Computed values

[r2SCAN] Bi2RuZr6 [P-62m]: signed spin polarisation of the current (majority +, minority −) = 0.0 %, smallest principal plasma frequency = 1.83 eV, plasma frequency maximized over polarization directions = 4.36 eV, ρλ product = 18.2 10⁻¹⁶ Ω m², ρλ along the best axis = 8.8 10⁻¹⁶ Ω m², resistivity–mean free path product along the least favorable axis = 39.3 10⁻¹⁶ Ω m²